Computed values

r²SCAN+U predicts that a (100) slab of nickel titanium oxide (NiTi2O5) (Cmcm) (terminated by NiTi2O5 over NiTi2O5) has a γ_surf of 0.94 J/m2.